{"formula": "(121)-oriented intermetallic La3Mg4In4 surface", "sg": "#71", "xc": "the study of adsorption in BEEF-vdW (on RPBE's structures)", "spread of the adsorption energy of Cl over BEEF-vdW's ensemble [eV]": 0.26}
{"formula": "(001)-oriented Ti2CN surface", "sg": "#123", "xc": "the study of adsorption in BEEF-vdW (on RPBE's structures)", "spread of the adsorption energy of Cl over BEEF-vdW's ensemble [eV]": 0.20}
{"formula": "(10-10)-oriented intermetallic AuZn3 surface", "sg": "#194", "case": "slab: large", "xc": "the study of adsorption in BEEF-vdW (on RPBE's structures)", "spread of the adsorption energy of Cl over BEEF-vdW's ensemble [eV]": 0.15, "spread of the adsorption energy of OH over BEEF-vdW's ensemble [eV]": 0.20, "spread of the adsorption energy of Cl less that of OH over BEEF-vdW's ensemble [eV]": 0.10}
{"formula": "(211)-oriented intermetallic ErNiCu surface", "sg": "#74", "case": "slab: large", "xc": "the study of adsorption in BEEF-vdW (on RPBE's structures)", "spread of the adsorption energy of Cl over BEEF-vdW's ensemble [eV]": 0.23, "spread of the adsorption energy of OH over BEEF-vdW's ensemble [eV]": 0.30, "spread of the adsorption energy of Cl less that of OH over BEEF-vdW's ensemble [eV]": 0.11}
{"formula": "(10-10)-oriented intermetallic Na2Ag4In3 surface", "sg": "#164", "case": "slab: large", "xc": "the study of adsorption in BEEF-vdW (on RPBE's structures)", "spread of the adsorption energy of Cl over BEEF-vdW's ensemble [eV]": 0.23}
{"formula": "NaNi2S2", "sg": "P-3m1", "case": "(10-11) surface", "xc": "the study of adsorption in BEEF-vdW (on RPBE's structures)", "spread of the adsorption energy of Cl over BEEF-vdW's ensemble [eV]": 0.12}
{"formula": "(100)-oriented intermetallic Mg4Rh3Zn surface", "sg": "#139", "case": "slab: large", "xc": "the study of adsorption in BEEF-vdW (on RPBE's structures)", "spread of the adsorption energy of Cl over BEEF-vdW's ensemble [eV]": 0.15, "spread of the adsorption energy of OH over BEEF-vdW's ensemble [eV]": 0.33, "spread of the adsorption energy of Cl less that of OH over BEEF-vdW's ensemble [eV]": 0.21}
{"formula": "Ti2Ni3Cu3", "sg": "Pmm2", "case": "(001) surface, slab: large", "xc": "the study of adsorption in BEEF-vdW (on RPBE's structures)", "spread of the adsorption energy of Cl over BEEF-vdW's ensemble [eV]": 0.13, "spread of the adsorption energy of OH over BEEF-vdW's ensemble [eV]": 0.21, "spread of the adsorption energy of Cl less that of OH over BEEF-vdW's ensemble [eV]": 0.16}